Calculated properties

| compound | symmetry | theory | remark | result |
|---|---|---|---|---|
| Ti6GaSi | P-6m2 | WC | - | average DOS within approximately ±0.2 eV of the Fermi level 0.760 states/eV per atom |
| Ag2NiAl4 | R-3m | r²SCAN | - | average DOS within approximately ±0.2 eV of the Fermi level 0.270 states/eV per atom; modulus of rigidity (Hill average) 38.30 GPa; aggregate Young's modulus Y (VRH) 103.4 GPa; C11 179.8 GPa; C12 96.75 GPa; C13 68.88 GPa |
| TiCo4Pt | F-43m | OFR2 | doubtful | average DOS within approximately ±0.2 eV of the Fermi level 1.377 states/eV per atom; spin polarisation near the Fermi level -72.16 %; highest spin magnetic moment among all atomic sites 1.534 μ_B |
| RhAlCu2 | Pmm2 | HSE | - | average DOS within approximately ±0.2 eV of the Fermi level 0.279 states/eV per atom |